Calculated properties

LaPtGaSi (Cmcm, No. 63)
functional: DFT-r2SCAN
density of states within about 0.2 eV of the Fermi level: 0.404 states/eV per atom

V2Se3 (R-3c, No. 167)
functional: DFT-r2SCAN
remark: not the ground state; doubtful
density of states within about 0.2 eV of the Fermi level: 0.834 states/eV per atom

LuRu2GaC (Cmcm, No. 63)
functional: DFT-HSE06
density of states within about 0.2 eV of the Fermi level: 0.339 states/eV per atom

RhMgIn3 (Pm-3m, No. 221)
functional: DFT-r2SCAN
density of states within about 0.2 eV of the Fermi level: 0.440 states/eV per atom

MoRuCo (Amm2, No. 38), +1% (001) biaxial strain, out-of-plane dimension fixed
functional: DFT (LDA)
density of states within about 0.2 eV of the Fermi level: 1.052 states/eV per atom

RuMo3 (P21/m, No. 11), under 3 GPa
functional: SCAN
density of states within about 0.2 eV of the Fermi level: 0.819 states/eV per atom

Ni2AgAl4 (I4mm, No. 107)
functional: DFT-r2SCAN
density of states within about 0.2 eV of the Fermi level: 0.209 states/eV per atom

VSnS4 (I-4, No. 82)
functional: BEEF-vdW
density of states within about 0.2 eV of the Fermi level: 0.423 states/eV per atom

Cu2RhAl3 (P4/mmm, No. 123)
functional: SCAN
density of states within about 0.2 eV of the Fermi level: 0.335 states/eV per atom

double perovskite Sr2FeMoO6 (I4/m, No. 87)
functional: DFT-r2SCAN
density of states within about 0.2 eV of the Fermi level: 0.175 states/eV per atom
spin polarisation near the Fermi level: -100 %
largest spin moment on one atom: 3.912 μB

GeSnPAs (I212121, No. 24)
functional: DFT (LDA)
density of states within about 0.2 eV of the Fermi level: 0.310 states/eV per atom

ScC2 (C2/m, No. 12)
functional: DFT-r2SCAN
density of states within about 0.2 eV of the Fermi level: 0.090 states/eV per atom
shear modulus (Hill average): 67.93 GPa
Young's modulus (Hill average): 173.1 GPa
Poisson's ratio (Hill average): 0.274
longitudinal speed of sound in a polycrystal: 7.978 km/s
transverse speed of sound in a polycrystal: 4.451 km/s

MnCoFe2Ni2 (P2/m), on the lattice of MnCoPt2Ni2
functional: DFT-HSE06
density of states within about 0.2 eV of the Fermi level: 0.172 states/eV per atom
spin polarisation near the Fermi level: 35.40 %
largest spin moment on one atom: 4.102 μB

CuSbS (Pmn21)
functional: DFT-r2SCAN
density of states within about 0.2 eV of the Fermi level: 0.341 states/eV per atom

Y2Pt5P2 (P4/mmm, No. 123)
functional: WC
remark: doubtful
density of states within about 0.2 eV of the Fermi level: 0.322 states/eV per atom

SrInB2O6 (R-3, No. 148)
functional: r2SCAN-L
density of states within about 0.2 eV of the Fermi level: 0.600 states/eV per atom